Calculated properties

Q: What does r2SCAN give for Mg2Pt3In2 in R-3m?
A: The DOS at the Fermi level (SOC included) is 0.24 per eV per atom.

Q: What does r2SCAN give for TiGeO4 in P21/c?
A: The rate of change of the band gap with pressure is 5.7 meV/GPa, the calculated slope of E_g versus the natural logarithm of volume is -1.38 eV, the calculated direct band gap deformation potential ∂E_g,dir/∂ln V is -1.38 eV and the bulk modulus is 240 GPa.

Task: estimate the r2SCAN result for ZrGa2 in I41/amd.
Answer: N(E_F) 0.33 per eV per atom

Task: estimate the r2SCAN+U+rVV10 shifted to the HSE06 gap result for KHgMnCl₅ in C2/c, no. 15.
Answer: n(589 nm) for E ⊥ bc 1.82, n (E ∥ b, λ = 589 nm) 1.85 and index of refraction for c-polarized light (589 nm) 1.90

Q: What does r2SCAN shifted to the HSE06 gap give for RbAgMoO₄ in P2₁/m, no. 11?
A: The refractive index at 589 nm nearly normal to the ab plane is 1.84, the n (E ∥ b, λ = 589 nm) is 1.90 and the n(589 nm) at 6° from the a axis is 1.96.

Q: What does r2SCAN give for CrMnFe in P3̄m1, no. 164?
A: The plasma energy ħω_p is 2.56 eV, the √⟨v_F²⟩ is 1.79 ×10⁵ m/s, the ρ_0λ product is 15.7 ×10⁻¹⁶ Ω m², the minimum unscreened plasma frequency is 2.46 eV, the largest principal plasma frequency is 2.76 eV and the resistivity scaling figure of merit ρλ for the best axis is 14.2 ×10⁻¹⁶ Ω m².

Task: estimate the HSE06 result for Ba₄CeS₆ in R3̄c, no. 167.
Answer: calculated energy band gap 2.52 eV

Task: estimate the r2SCAN result for La₂NiZn in P2₁/m, no. 11.
Answer: atomic volume 25.4 Å³ per atom

Q: What does r2SCAN+U give for SrCo(SO4)2 in R-3?
A: The B_0 is 68 GPa.

Task: estimate the r2SCAN result for Lu₅Ge₃ in P6₃/mcm, no. 193.
Answer: B_0 84 GPa

Task: estimate the r2SCAN result for SrLaNi₂Sb₂ in P3̄m1, no. 164.
Answer: mean Bader charge on strontium atoms 1.41 e, mean Bader charge on lanthanum atoms 1.57 e, mean Bader charge on nickel atoms -0.51 e and mean Bader charge on antimony atoms -0.97 e

Task: estimate the r2SCAN shifted to the HSE06 gap+SOC result for CsKPtF₆ in P3̄1c, no. 163.
Answer: direct absorption onset at α = 1 μm⁻¹ 7.28 eV, calculated onset–gap separation (E_onset − E_gap) 2.45 eV, direct absorption onset at α = 10 μm⁻¹ 7.68 eV, α at 589 nm (direct transitions only) 0.00 per μm and ideal solar conversion efficiency of a 0.5 micron thick PV cell without phonon-assisted absorption 0.0 %

Task: estimate the r2SCAN result for CaYIn₆ in P4/mmm, no. 123.
Answer: atomic volume 25.0 Å³ per atom

Q: What does r2SCAN give for CmPt₂ in Fd3̄m, no. 227?
A: The maximum spin moment within an atomic sphere is 6.87 Bohr magnetons.

Task: estimate the r2SCAN+U result for TlIn₂NpBr₆ in R3, no. 146.
Answer: 6s-projected electron count per Tl site in the occupied bands 2.0, thallium 6s band centre (filled states only, valence band top at zero) -4.29 eV, 6p-projected electron count per Tl site in the occupied bands 0.7, 5s-projected electron count per In site in the occupied bands 1.9, indium 5s band centre (filled states only, valence band top at zero) -2.52 eV and 5p-projected electron count per In site in the occupied bands 0.8

Q: What does r2SCAN+U give for YBi2MnO6 in P1?
A: The mean combined spin moment of each Mn atom and the polarization it induces is 4 Bohr magnetons.

Q: What does r2SCAN+SOC give for LiBa₂Al(CN₂)₄ in P2₁2₁2₁, no. 19?
A: The bandgap (r2SCAN, SOC included) is 4.59 eV.

Task: estimate the r2SCAN result for GaPuO₄(OH)₂ in P1̄, no. 2.
Answer: electron mass 16° off the [11̄1̄] direction 6.2 mₑ, electron mass 16° off the [11̄1] direction 10 mₑ and electron mass 24° off the [110] direction 13 mₑ

Task: estimate the r2SCAN shifted to the HSE06 gap result for Sr₂Cu₅F₁₄ in C2/c, no. 15.
Answer: n_∞ 1.54, ion-clamped dielectric constant 2.38, n(589 nm) 1.56, Δn (long-wavelength limit) 0.045, Δn(589 nm) 0.051 and Abbe value 51

Task: estimate the r2SCAN result for Ac₃CrN₅ in I4/mcm, no. 140.
Answer: atomic volume 16.2 Å³ per atom

Task: estimate the HSE06 result for La₂YMgTe₅ in Cmc2₁, no. 36.
Answer: calculated band gap in the presence of spin-orbit coupling 0.00 eV

Task: estimate the r2SCAN result for Rb₂Si₄O₉ in P6₃/m, no. 176.
Answer: average electron effective mass 0.44 mₑ

Task: estimate the r2SCAN result for La₆NiRu₂ in C2/m, no. 12.
Answer: atomic volume 31.4 Å³ per atom

Task: estimate the r2SCAN result for SrWNiP₂ in I4̄m2, no. 119.
Answer: atomic volume 18.6 Å³ per atom

Task: estimate the r2SCAN result for Sr2Ag3 in Cmcm.
Answer: B_0 35 GPa

Q: What does r2SCAN+rVV10 give for PdSiSeS₂ in C2/m, no. 12?
A: The stiffness matrix element C46 is 2.0 GPa.

Task: estimate the r2SCAN+SOC result for orthorhombic Ca₃AsN.
Answer: spin-orbit splitting energy Δ_0 of the valence band 0.10 eV, valence-band spin splitting 0.00 meV, α (VB spin splitting) 0.00 eV Å, SOC-induced conduction-band spin splitting 0.00 meV and spin-splitting coefficient α for conduction electrons 0.00 eV Å

Q: What does r2SCAN give for Pb2CdTeO6 in C2/c?
A: The average electron effective mass is 0.90 mₑ.

Q: What does r2SCAN+rVV10 give for C₇H₁₀F₆O₃ in P2₁, no. 4?
A: The splitting of the top two valence bands is 0.00 eV.

Task: estimate the r2SCAN result for LaMgPtAl in C2/m, no. 12 (remark: metallic, and in good metals electrons carry most of the heat).
Answer: Pugh ratio (K/G) 2.35, longitudinal sound velocity 3.89 km s⁻¹, speed of sound (transverse waves) 2.03 km s⁻¹, average sound velocity 2.27 km s⁻¹, Debye temperature θ_D 240 K and minimum lattice thermal conductivity 0.56 W/m-K

Task: estimate the r2SCAN+rVV10 result for AuAlAt₄ in I4̄, no. 82.
Answer: average electron effective mass 0.19 mₑ

Task: estimate the r2SCAN+rVV10 result for Bi4As3Te in Pm.
Answer: first-neighbor distance r(Bi–As) 2.80 Å and first-neighbor distance r(Bi–Te) 3.06 Å